DFT results

DFT-HSE06 predicts that a carbon atom occupying an oxygen lattice site in monoclinic hafnium(IV) oxide (at the O site with 3 Hf neighbors (average distance 2.08 Å), spin moment 0 μB in the +2 charge state and 1 μB in the +1 charge state, with the +2 charge state in a metastable structure) (remark: one charge is never the lowest (negative U); the spin is unsure; a lower electronic state was found; such values missed their lab check) has a luminescence band width at 0 K for capture of an electron by the defect with charge +2 of 0.55 eV.